Relaxed structures from a DFT study of H2 adsorbed on Ru(10-15) precovered with 2.4 Me-amd per nm²

They can include metastable forms and reference structures, such as a clean host or a free molecule. Learned potentials proposed many of the starting structures, and made any amorphous part.

A slab (C16H38N8Ru100), relaxed in rev-vdW-DF2 with the first 50 atoms held:
162
Lattice="14.2115 0 0 -6.4626 11.9131 0 0 0 25" pbc="T T F"
Ru 7.378 0.919 6
Ru 6.086 3.301 6
Ru 4.793 5.684 6
Ru 3.501 8.067 6
Ru 2.208 10.449 6
Ru 0.273 0.148 6.134
Ru -1.02 2.53 6.134
Ru -2.312 4.913 6.134
Ru -3.605 7.296 6.134
Ru -4.897 9.678 6.134
Ru 4.793 1.058 6.803
Ru 3.501 3.441 6.803
Ru 2.208 5.824 6.803
Ru 0.916 8.206 6.803
Ru -0.377 10.589 6.803
Ru 11.899 0.287 6.937
Ru 10.607 2.67 6.937
Ru 9.314 5.053 6.937
Ru 8.022 7.435 6.937
Ru 6.729 9.818 6.937
Ru 2.208 1.198 7.607
Ru 0.916 3.581 7.607
Ru -0.377 5.963 7.607
Ru -1.669 8.346 7.607
Ru -2.962 10.729 7.607
Ru 9.314 0.427 7.741
Ru 8.022 2.81 7.741
Ru 6.729 5.192 7.741
Ru 5.437 7.575 7.741
Ru 4.144 9.957 7.741
Ru -0.377 1.338 8.411
Ru -1.669 3.72 8.411
Ru -2.962 6.103 8.411
Ru -4.254 8.485 8.411
Ru -5.547 10.868 8.411
Ru 6.729 0.567 8.544
Ru 5.437 2.949 8.544
Ru 4.144 5.332 8.544
Ru 2.852 7.714 8.544
Ru 1.559 10.097 8.544
Ru 11.25 1.477 9.214
Ru 9.957 3.86 9.214
Ru 8.665 6.242 9.214
Ru 7.372 8.625 9.214
Ru 6.08 11.008 9.214
Ru 4.144 0.706 9.348
Ru 2.852 3.089 9.348
Ru 1.559 5.471 9.348
Ru 0.267 7.854 9.348
Ru -1.026 10.237 9.348
Ru 8.671 1.607 10.01
Ru 7.37 4.004 10.016
Ru 6.084 6.383 10.02
Ru 4.789 8.769 10.021
Ru 3.501 11.152 10.003
Ru 1.577 0.849 10.12
Ru 0.278 3.235 10.121
Ru -1.01 5.613 10.125
Ru -2.307 7.995 10.122
Ru -3.598 10.377 10.121
Ru 6.088 1.766 10.767
Ru 4.78 4.137 10.769
Ru 3.499 6.524 10.784
Ru 2.207 8.902 10.768
Ru 0.897 11.292 10.783
Ru 13.184 0.988 10.941
Ru 9.307 8.121 10.939
Ru 8.005 10.521 10.945
Ru 11.883 3.379 10.953
Ru 10.591 5.745 10.957
Ru 3.488 1.894 11.648
Ru 2.197 4.269 11.649
Ru -0.396 9.03 11.646
Ru 10.607 1.139 11.704
Ru 9.287 3.495 11.697
Ru 7.987 5.876 11.726
Ru 0.9 6.647 11.656
Ru 6.702 8.264 11.733
Ru 5.428 10.658 11.714
Ru -1.691 11.418 11.653
Ru 0.899 2.013 12.326
Ru -0.413 4.408 12.342
Ru -1.705 6.767 12.348
Ru -3.004 9.166 12.347
Ru -4.288 11.547 12.339
Ru 7.937 1.256 12.466
Ru 6.638 3.618 12.476
Ru 5.381 5.985 12.469
Ru 4.1 8.372 12.464
Ru 2.821 10.772 12.553
Ru 10.047 6.977 13.12
Ru 8.706 9.351 13.083
Ru 7.409 11.756 13.139
Ru 12.679 2.218 13.155
Ru 11.226 4.583 13.151
Ru 0.285 10.967 13.216
Ru 5.466 1.41 13.295
Ru 4.158 3.761 13.302
Ru 2.894 6.22 13.293
Ru 1.539 8.517 13.277
H 3.927 11.109 13.818
H 3.044 11.058 14.229
H 10.415 2.186 14.718
N 9.992 4.24 14.799
H 8.695 2.549 14.926
H 1.751 4.077 14.876
N 9.321 6.461 14.944
H 6.53 9.587 14.873
N 6.669 11.661 15.056
N 12.878 2.045 15.205
C 9.717 2.863 15.22
N 3.59 3.121 15.169
H 5.152 5.803 15.176
N 5.282 1.538 15.335
C 9.209 5.185 15.343
N 3.281 6.734 15.276
N 1.52 8.244 15.3
H 8.961 8.487 15.315
H -0.94 4.088 15.387
H 7.49 7.465 15.388
H -0.252 9.344 15.392
H 6.947 0.305 15.574
C 8.566 7.5 15.633
C 2.285 3.55 15.678
C 6.418 10.352 15.653
C 12.898 0.844 15.796
H 7.44 4.098 15.844
C 4.272 2.22 15.893
C 4.506 6.271 15.933
H 1.672 2.681 15.971
C -1.244 3.251 16.031
C 2.476 7.563 15.952
H 5.384 10.268 16.041
C 0.505 8.946 16.082
C 6.122 0.7 16.187
H 9.826 2.736 16.314
C 8.152 4.781 16.343
H 5.065 7.107 16.392
H 12 3.527 16.482
H 2.368 4.242 16.537
H 7.121 10.125 16.477
H -0.896 11.755 16.607
H 4.308 5.506 16.706
H 7.584 5.636 16.718
H 8.7 7.457 16.73
H 0.928 9.789 16.66
H -0.495 3.142 16.835
H -0.014 8.266 16.782
H 6.572 1.272 17.02
H 8.58 4.241 17.201
C 12.65 0.692 17.276
H 3.146 1.085 17.333
C 3.856 1.931 17.315
H 11.802 0.01 17.446
C 2.627 7.764 17.441
H 2.919 8.805 17.662
H 13.522 0.247 17.782
H 12.416 1.645 17.757
H 3.359 2.793 17.776
H 4.713 1.652 17.939
H 3.372 7.097 17.882
H 1.669 7.588 17.95

A slab (C16H38N8Ru100), relaxed in rev-vdW-DF2 with the first 50 atoms held:
162
Lattice="14.2115 0 0 -6.4626 11.9131 0 0 0 25" pbc="T T F"
Ru 7.378 0.919 6
Ru 6.086 3.301 6
Ru 4.793 5.684 6
Ru 3.501 8.067 6
Ru 2.208 10.449 6
Ru 0.273 0.148 6.134
Ru -1.02 2.53 6.134
Ru -2.312 4.913 6.134
Ru -3.605 7.296 6.134
Ru -4.897 9.678 6.134
Ru 4.793 1.058 6.803
Ru 3.501 3.441 6.803
Ru 2.208 5.824 6.803
Ru 0.916 8.206 6.803
Ru -0.377 10.589 6.803
Ru 11.899 0.287 6.937
Ru 10.607 2.67 6.937
Ru 9.314 5.053 6.937
Ru 8.022 7.435 6.937
Ru 6.729 9.818 6.937
Ru 2.208 1.198 7.607
Ru 0.916 3.581 7.607
Ru -0.377 5.963 7.607
Ru -1.669 8.346 7.607
Ru -2.962 10.729 7.607
Ru 9.314 0.427 7.741
Ru 8.022 2.81 7.741
Ru 6.729 5.192 7.741
Ru 5.437 7.575 7.741
Ru 4.144 9.957 7.741
Ru -0.377 1.338 8.411
Ru -1.669 3.72 8.411
Ru -2.962 6.103 8.411
Ru -4.254 8.485 8.411
Ru -5.547 10.868 8.411
Ru 6.729 0.567 8.544
Ru 5.437 2.949 8.544
Ru 4.144 5.332 8.544
Ru 2.852 7.714 8.544
Ru 1.559 10.097 8.544
Ru 11.25 1.477 9.214
Ru 9.957 3.86 9.214
Ru 8.665 6.242 9.214
Ru 7.372 8.625 9.214
Ru 6.08 11.008 9.214
Ru 4.144 0.706 9.348
Ru 2.852 3.089 9.348
Ru 1.559 5.471 9.348
Ru 0.267 7.854 9.348
Ru -1.026 10.237 9.348
Ru 8.67 1.607 10.01
Ru 7.37 4.004 10.016
Ru 6.084 6.383 10.019
Ru 4.789 8.769 10.021
Ru 3.501 11.152 10.003
Ru 1.577 0.849 10.12
Ru 0.278 3.235 10.121
Ru -1.01 5.614 10.125
Ru -2.307 7.996 10.122
Ru -3.598 10.377 10.121
Ru 6.088 1.765 10.765
Ru 4.779 4.136 10.771
Ru 3.5 6.524 10.783
Ru 2.208 8.903 10.768
Ru 0.897 11.291 10.783
Ru 13.184 0.988 10.941
Ru 9.307 8.121 10.939
Ru 8.005 10.521 10.945
Ru 11.882 3.379 10.953
Ru 10.591 5.745 10.957
Ru 3.489 1.893 11.646
Ru 2.196 4.269 11.648
Ru -0.396 9.03 11.646
Ru 10.607 1.139 11.704
Ru 9.288 3.495 11.697
Ru 7.988 5.877 11.726
Ru 0.9 6.646 11.656
Ru 6.702 8.264 11.733
Ru 5.428 10.658 11.715
Ru -1.69 11.418 11.655
Ru 0.899 2.013 12.325
Ru -0.413 4.409 12.341
Ru -1.706 6.767 12.348
Ru -3.004 9.167 12.347
Ru -4.287 11.547 12.339
Ru 7.935 1.256 12.467
Ru 6.636 3.615 12.477
Ru 5.383 5.983 12.468
Ru 4.1 8.371 12.464
Ru 2.822 10.772 12.553
Ru 10.048 6.977 13.121
Ru 8.706 9.351 13.083
Ru 7.41 11.758 13.14
Ru 12.679 2.22 13.155
Ru 11.225 4.583 13.15
Ru 0.287 10.967 13.217
Ru 5.468 1.411 13.297
Ru 4.159 3.763 13.301
Ru 2.896 6.22 13.292
Ru 1.538 8.517 13.276
H 3.927 11.092 13.823
H 3.04 11.063 14.229
H 10.422 2.185 14.723
N 9.992 4.239 14.798
H 8.7 2.544 14.923
N 9.319 6.458 14.944
H 6.567 9.601 14.893
H 1.829 4.304 14.955
N 3.531 3.093 15.143
N 6.69 11.676 15.065
N 12.886 2.059 15.207
C 9.72 2.861 15.221
N 5.211 1.499 15.325
C 9.209 5.183 15.343
H 5.024 5.58 15.276
N 3.27 6.725 15.277
N 1.526 8.253 15.299
H 8.958 8.485 15.315
H -0.942 4.105 15.383
H 7.488 7.462 15.387
H -0.343 9.176 15.384
H 6.97 0.43 15.646
H 1.508 2.703 15.646
C 2.228 3.541 15.635
C 8.564 7.497 15.633
C 6.454 10.369 15.671
C 12.917 0.862 15.802
C 4.157 2.141 15.851
H 7.451 4.082 15.857
C 2.492 7.585 15.947
C -1.247 3.27 16.028
C 4.455 6.216 15.967
C 0.484 8.932 16.067
H 5.424 10.278 16.066
C 6.046 0.672 16.193
H 9.825 2.737 16.315
C 8.155 4.779 16.347
H 5.118 7.037 16.3
H 11.991 3.544 16.469
H 0.844 9.874 16.52
H 7.165 10.152 16.491
H -0.908 11.633 16.459
H 2.285 3.979 16.649
H 7.578 5.632 16.712
H 8.697 7.454 16.73
H -0.505 3.169 16.839
H 4.192 5.603 16.85
H 0.075 8.286 16.863
H 6.33 1.199 17.122
H 2.588 1.397 17.109
C 3.621 1.768 17.212
H 8.589 4.254 17.211
C 12.684 0.715 17.286
C 2.741 7.814 17.419
H 11.857 0.012 17.469
H 3.764 8.194 17.57
H 4.211 0.985 17.695
H 13.572 0.3 17.79
H 12.427 1.666 17.76
H 2.045 8.54 17.849
H 3.584 2.641 17.883
H 2.664 6.876 17.99

A slab (C16H38N8Ru100), relaxed in rev-vdW-DF2 with the first 50 atoms held:
162
Lattice="14.2115 0 0 -6.4626 11.9131 0 0 0 25" pbc="T T F"
Ru 7.378 0.919 6
Ru 6.086 3.301 6
Ru 4.793 5.684 6
Ru 3.501 8.067 6
Ru 2.208 10.449 6
Ru 0.273 0.148 6.134
Ru -1.02 2.53 6.134
Ru -2.312 4.913 6.134
Ru -3.605 7.296 6.134
Ru -4.897 9.678 6.134
Ru 4.793 1.058 6.803
Ru 3.501 3.441 6.803
Ru 2.208 5.824 6.803
Ru 0.916 8.206 6.803
Ru -0.377 10.589 6.803
Ru 11.899 0.287 6.937
Ru 10.607 2.67 6.937
Ru 9.314 5.053 6.937
Ru 8.022 7.435 6.937
Ru 6.729 9.818 6.937
Ru 2.208 1.198 7.607
Ru 0.916 3.581 7.607
Ru -0.377 5.963 7.607
Ru -1.669 8.346 7.607
Ru -2.962 10.729 7.607
Ru 9.314 0.427 7.741
Ru 8.022 2.81 7.741
Ru 6.729 5.192 7.741
Ru 5.437 7.575 7.741
Ru 4.144 9.957 7.741
Ru -0.377 1.338 8.411
Ru -1.669 3.72 8.411
Ru -2.962 6.103 8.411
Ru -4.254 8.485 8.411
Ru -5.547 10.868 8.411
Ru 6.729 0.567 8.544
Ru 5.437 2.949 8.544
Ru 4.144 5.332 8.544
Ru 2.852 7.714 8.544
Ru 1.559 10.097 8.544
Ru 11.25 1.477 9.214
Ru 9.957 3.86 9.214
Ru 8.665 6.242 9.214
Ru 7.372 8.625 9.214
Ru 6.08 11.008 9.214
Ru 4.144 0.706 9.348
Ru 2.852 3.089 9.348
Ru 1.559 5.471 9.348
Ru 0.267 7.854 9.348
Ru -1.026 10.237 9.348
Ru 8.665 1.624 10.012
Ru 7.374 4.003 10.024
Ru 6.087 6.381 10.023
Ru 4.787 8.763 10.017
Ru 3.496 11.145 10.015
Ru 1.572 0.855 10.115
Ru 0.276 3.24 10.121
Ru -1.017 5.616 10.116
Ru -2.309 8.005 10.124
Ru -3.601 10.374 10.116
Ru 6.086 1.765 10.768
Ru 4.779 4.136 10.786
Ru 3.501 6.523 10.774
Ru 2.2 8.903 10.768
Ru 0.907 11.292 10.791
Ru 10.594 5.749 10.939
Ru 9.3 8.121 10.946
Ru 8.002 10.524 10.938
Ru 13.176 0.982 10.96
Ru 11.895 3.346 10.96
Ru 3.483 1.894 11.643
Ru 2.191 4.276 11.643
Ru -0.397 9.029 11.65
Ru -1.711 11.426 11.641
Ru 10.586 1.144 11.714
Ru 9.305 3.504 11.719
Ru 7.994 5.873 11.737
Ru 0.896 6.652 11.652
Ru 6.698 8.264 11.73
Ru 5.443 10.627 11.735
Ru 0.871 2.032 12.333
Ru -0.41 4.41 12.334
Ru -1.699 6.811 12.324
Ru -3.014 9.166 12.347
Ru -4.283 11.548 12.331
Ru 7.935 1.259 12.476
Ru 6.63 3.61 12.491
Ru 5.383 5.98 12.469
Ru 4.081 8.38 12.473
Ru 2.777 10.745 12.529
H 4.355 11.596 12.942
Ru 11.349 4.658 13.148
Ru 10.015 6.953 13.136
Ru 8.702 9.352 13.083
Ru 7.482 11.777 13.128
Ru 12.601 2.176 13.159
Ru 0.284 10.995 13.224
Ru 5.465 1.417 13.284
Ru 4.141 3.746 13.316
Ru 2.898 6.211 13.281
Ru 1.562 8.51 13.312
H 1.808 10.338 14.07
H 10.213 2.802 14.724
N 11.768 1.399 14.896
H 7.739 7.32 14.94
N 3.262 2.949 15.026
H 1.859 4.507 15.015
N 6.781 11.519 15.017
N 4.695 1.12 15.145
N 9.614 6.416 15.078
H 1.136 2.904 15.223
H -0.69 4.647 15.234
N -2.729 5.06 15.175
H -0.62 8.698 15.238
H 9.67 1.206 15.255
H 5.023 5.586 15.317
N 3.195 6.601 15.293
N 1.329 7.962 15.284
H 8.234 10.033 15.279
C 10.484 1.948 15.352
C 12.165 0.257 15.48
C 2.004 3.535 15.496
C 3.586 1.758 15.553
H 6.559 9.465 15.57
H -1.928 10.951 15.596
H -0.279 11.643 15.59
C 8.369 6.847 15.706
C 7.247 10.319 15.703
C 10.489 5.699 15.801
C -1.546 4.644 15.926
C -1.33 11.841 15.867
C 4.355 6.099 16.023
C 2.282 7.314 15.965
C 0.158 8.482 15.983
H 1.649 1.035 16.095
H 7.8 5.99 16.111
H 3.946 11.16 16.15
H -1.637 3.617 16.323
H 10.535 2.292 16.402
C 2.651 1.114 16.55
H 4.925 6.92 16.498
H 8.543 7.575 16.521
H 0.377 9.418 16.531
H 2.006 3.685 16.593
C 4.87 11.579 16.591
H -0.255 7.742 16.692
H 2.97 0.107 16.827
H -1.316 5.336 16.754
H 4.073 5.37 16.805
H 7.422 10.49 16.781
H 5.107 0.068 16.962
H 5.386 10.771 17.116
H 11.031 0.423 17.326
C 10.321 5.618 17.298
H 2.549 1.716 17.466
H 9.306 5.269 17.539
C 2.358 7.387 17.47
H 11.033 4.924 17.754
H 10.441 6.608 17.768
H 3.34 7.778 17.777
H 2.259 6.387 17.921
H 1.587 8.038 17.892

A slab (C16H38N8Ru100), relaxed in rev-vdW-DF2 with the first 50 atoms held:
162
Lattice="14.2115 0 0 -6.4626 11.9131 0 0 0 25" pbc="T T F"
Ru 7.378 0.919 6
Ru 6.086 3.301 6
Ru 4.793 5.684 6
Ru 3.501 8.067 6
Ru 2.208 10.449 6
Ru 0.273 0.148 6.134
Ru -1.02 2.53 6.134
Ru -2.312 4.913 6.134
Ru -3.605 7.296 6.134
Ru -4.897 9.678 6.134
Ru 4.793 1.058 6.803
Ru 3.501 3.441 6.803
Ru 2.208 5.824 6.803
Ru 0.916 8.206 6.803
Ru -0.377 10.589 6.803
Ru 11.899 0.287 6.937
Ru 10.607 2.67 6.937
Ru 9.314 5.053 6.937
Ru 8.022 7.435 6.937
Ru 6.729 9.818 6.937
Ru 2.208 1.198 7.607
Ru 0.916 3.581 7.607
Ru -0.377 5.963 7.607
Ru -1.669 8.346 7.607
Ru -2.962 10.729 7.607
Ru 9.314 0.427 7.741
Ru 8.022 2.81 7.741
Ru 6.729 5.192 7.741
Ru 5.437 7.575 7.741
Ru 4.144 9.957 7.741
Ru -0.377 1.338 8.411
Ru -1.669 3.72 8.411
Ru -2.962 6.103 8.411
Ru -4.254 8.485 8.411
Ru -5.547 10.868 8.411
Ru 6.729 0.567 8.544
Ru 5.437 2.949 8.544
Ru 4.144 5.332 8.544
Ru 2.852 7.714 8.544
Ru 1.559 10.097 8.544
Ru 11.25 1.477 9.214
Ru 9.957 3.86 9.214
Ru 8.665 6.242 9.214
Ru 7.372 8.625 9.214
Ru 6.08 11.008 9.214
Ru 4.144 0.706 9.348
Ru 2.852 3.089 9.348
Ru 1.559 5.471 9.348
Ru 0.267 7.854 9.348
Ru -1.026 10.237 9.348
Ru 8.678 1.623 10.023
Ru 7.382 3.994 10.013
Ru 6.085 6.386 10.024
Ru 4.795 8.765 10.008
Ru 3.494 11.15 10.011
Ru 1.565 0.846 10.11
Ru 0.278 3.23 10.116
Ru -1.023 5.612 10.111
Ru -2.31 7.993 10.114
Ru -3.604 10.372 10.106
Ru 6.083 1.764 10.782
Ru 4.812 4.142 10.779
Ru 3.493 6.515 10.788
Ru 2.193 8.905 10.771
Ru 0.911 11.286 10.788
Ru 13.18 0.977 10.924
Ru 11.886 3.366 10.935
Ru 10.586 5.759 10.939
Ru 9.3 8.138 10.934
Ru 8.01 10.506 10.938
Ru 3.466 1.877 11.635
Ru 2.172 4.273 11.636
Ru 0.894 6.645 11.637
Ru -0.392 9.024 11.641
Ru -1.698 11.417 11.606
Ru 10.599 1.112 11.733
Ru 9.308 3.512 11.732
Ru 8 5.88 11.72
Ru 6.727 8.274 11.712
Ru 5.421 10.656 11.7
Ru 0.887 2.01 12.328
Ru -0.383 4.399 12.312
Ru -1.707 6.803 12.322
Ru -2.988 9.162 12.326
Ru -4.28 11.55 12.323
Ru 6.689 3.62 12.465
Ru 5.38 6.001 12.524
Ru 4.093 8.408 12.507
Ru 2.797 10.773 12.463
Ru 7.991 1.254 12.562
Ru 12.597 2.214 13.11
Ru 11.358 4.586 13.136
Ru 9.958 6.98 13.126
Ru 8.774 9.361 13.149
Ru 7.433 11.732 13.078
Ru 5.421 1.425 13.235
Ru 4.148 3.738 13.192
Ru 2.912 6.147 13.279
Ru 1.542 8.576 13.281
Ru 0.265 10.913 13.288
H 1.999 7.245 14.396
H 9.948 2.581 14.514
N 4.67 8.578 14.51
H 0.923 9.735 14.505
N 4.678 6.26 14.641
H 4.265 10.627 14.566
N 8.246 1.392 14.684
H 8.747 4.83 14.782
N 6.181 0.374 14.905
H -1.895 6.786 14.892
N 9.225 6.845 15.035
H 4.432 4.178 15.141
N -2.054 4.698 15.071
C 4.851 9.882 15.128
H 5.912 10.198 15.057
C 9.486 1.907 15.248
N 12.649 2.434 15.156
C 4.949 7.498 15.196
N 8.869 9.131 15.206
H -2.182 11.465 15.165
H 13.099 0.399 15.259
H 10.206 1.091 15.434
H -5.326 11.209 15.402
C 7.364 0.823 15.471
C 4.852 5.129 15.559
C 8.96 5.526 15.607
C -1.777 6.011 15.666
C -1.654 3.622 15.764
H 5.911 4.912 15.776
C 9.037 7.94 15.792
C -1.323 11.744 15.791
C 13.052 1.274 15.937
H -0.745 6.078 16.051
C -5.311 10.322 16.051
H 9.319 2.472 16.182
H 9.82 5.121 16.17
H 4.517 9.899 16.18
H 8.076 5.538 16.27
H -0.982 10.837 16.32
H -0.161 1.394 16.392
H 4.805 0.584 16.526
H 4.291 5.275 16.499
H -2.483 6.265 16.479
C 5.54 7.589 16.579
H 12.323 1.019 16.732
H 6.13 8.507 16.685
H -4.392 10.371 16.665
H 8.03 10.376 16.733
H 6.197 6.739 16.791
C 7.584 0.583 16.937
C -1.254 3.756 17.215
H 0.966 11.428 17.156
H 8.595 0.852 17.254
H -0.161 3.891 17.301
H 4.749 7.6 17.349
C 9.099 7.853 17.299
H 6.861 1.148 17.547
H -1.735 4.617 17.692
H 9.131 6.818 17.651
H -4.195 8.354 17.652
H -1.518 2.856 17.783
H 8.253 8.364 17.783

A slab (C16H38N8Ru100), relaxed in rev-vdW-DF2 with the first 50 atoms held:
162
Lattice="14.2115 0 0 -6.4626 11.9131 0 0 0 25" pbc="T T F"
Ru 7.378 0.919 6
Ru 6.086 3.301 6
Ru 4.793 5.684 6
Ru 3.501 8.067 6
Ru 2.208 10.449 6
Ru 0.273 0.148 6.134
Ru -1.02 2.53 6.134
Ru -2.312 4.913 6.134
Ru -3.605 7.296 6.134
Ru -4.897 9.678 6.134
Ru 4.793 1.058 6.803
Ru 3.501 3.441 6.803
Ru 2.208 5.824 6.803
Ru 0.916 8.206 6.803
Ru -0.377 10.589 6.803
Ru 11.899 0.287 6.937
Ru 10.607 2.67 6.937
Ru 9.314 5.053 6.937
Ru 8.022 7.435 6.937
Ru 6.729 9.818 6.937
Ru 2.208 1.198 7.607
Ru 0.916 3.581 7.607
Ru -0.377 5.963 7.607
Ru -1.669 8.346 7.607
Ru -2.962 10.729 7.607
Ru 9.314 0.427 7.741
Ru 8.022 2.81 7.741
Ru 6.729 5.192 7.741
Ru 5.437 7.575 7.741
Ru 4.144 9.957 7.741
Ru -0.377 1.338 8.411
Ru -1.669 3.72 8.411
Ru -2.962 6.103 8.411
Ru -4.254 8.485 8.411
Ru -5.547 10.868 8.411
Ru 6.729 0.567 8.544
Ru 5.437 2.949 8.544
Ru 4.144 5.332 8.544
Ru 2.852 7.714 8.544
Ru 1.559 10.097 8.544
Ru 11.25 1.477 9.214
Ru 9.957 3.86 9.214
Ru 8.665 6.242 9.214
Ru 7.372 8.625 9.214
Ru 6.08 11.008 9.214
Ru 4.144 0.706 9.348
Ru 2.852 3.089 9.348
Ru 1.559 5.471 9.348
Ru 0.267 7.854 9.348
Ru -1.026 10.237 9.348
Ru 8.674 1.623 10.026
Ru 7.378 4.005 10.018
Ru 6.089 6.382 10.015
Ru 4.785 8.767 10.018
Ru 3.496 11.151 10.022
Ru 1.571 0.849 10.122
Ru 0.277 3.23 10.123
Ru -1.011 5.614 10.12
Ru -2.309 8 10.122
Ru -3.596 10.378 10.125
Ru 6.083 1.762 10.759
Ru 4.787 4.142 10.785
Ru 3.502 6.529 10.765
Ru 2.196 8.903 10.765
Ru 0.909 11.293 10.78
Ru 13.182 0.974 10.939
Ru 11.881 3.371 10.945
Ru 10.598 5.753 10.938
Ru 9.295 8.144 10.955
Ru 8.006 10.511 10.956
Ru 2.181 4.272 11.648
Ru 0.902 6.659 11.647
Ru 10.58 1.115 11.734
Ru 3.481 1.882 11.654
Ru 9.286 3.509 11.735
Ru 8.012 5.889 11.722
Ru 6.702 8.264 11.701
Ru -0.388 9.037 11.651
Ru 5.402 10.643 11.726
Ru -1.683 11.412 11.653
Ru 0.874 2.022 12.346
Ru -0.413 4.401 12.341
Ru -1.688 6.777 12.327
Ru -2.998 9.176 12.342
Ru -4.29 11.536 12.346
Ru 7.965 1.262 12.467
Ru 6.665 3.611 12.478
Ru 5.371 6.006 12.469
Ru 4.05 8.39 12.476
Ru 2.792 10.744 12.469
Ru 12.583 2.202 13.083
Ru 11.283 4.61 13.138
Ru 7.465 11.743 13.12
Ru 4.193 3.818 13.213
Ru 10.089 6.981 13.152
Ru 8.645 9.351 13.15
Ru 5.434 1.409 13.279
Ru 2.89 6.176 13.291
Ru 1.568 8.523 13.299
Ru 0.311 10.997 13.293
H 7.869 6.953 14.748
N 7.418 9.005 14.802
H 10.46 2.473 14.896
H 6.142 7.298 14.914
H -0.81 8.799 14.909
N 6.742 11.224 14.944
N 10.62 4.543 15.081
N 10.34 6.838 15.197
C 7.154 7.628 15.227
N 1.063 7.91 15.189
N 5.382 1.099 15.296
H 12.858 1.336 15.328
N 2.78 6.353 15.335
C 6.631 9.948 15.342
H 2.49 10.442 15.251
N 0.695 11.521 15.27
H 11.379 0.326 15.383
H 3.497 1.993 15.367
H -3.533 8.894 15.369
C 12.453 0.35 15.636
H 4.45 5.121 15.554
C 10.421 3.231 15.692
H 7.047 4.266 15.725
C -0.238 8.326 15.719
C 10.403 5.649 15.809
H 4.878 8.835 15.84
C 6.356 0.444 15.944
C 1.792 7.049 15.915
C 1.913 11.071 15.942
C -3.796 8.047 16.018
C 4.321 1.758 16.057
H -0.818 7.454 16.07
H 9.011 0.013 16.241
H 9.425 3.146 16.165
C 3.665 5.562 16.187
H 7.24 7.513 16.324
C 5.568 9.542 16.335
H 11.199 2.997 16.442
H 4.664 2.701 16.519
H 7.13 4.414 16.463
H 9.449 8.293 16.492
H -0.152 9.061 16.541
H 12.578 0.297 16.734
H 3.128 4.742 16.696
H 4.978 10.393 16.685
H 3.913 1.099 16.844
H -3.031 7.96 16.809
H 1.698 10.467 16.844
H 4.167 6.182 16.955
H 5.995 9.028 17.21
C 10.267 5.574 17.31
C 6.595 0.668 17.418
C 1.487 6.827 17.377
H 1.009 5.843 17.525
H 7.598 1.1 17.569
H 9.946 4.582 17.64
H 9.546 6.314 17.68
H -2.975 5.786 17.794
H 0.818 7.595 17.777
H 5.865 1.354 17.857
H 2.409 6.829 17.973
H 0.105 11.634 17.979
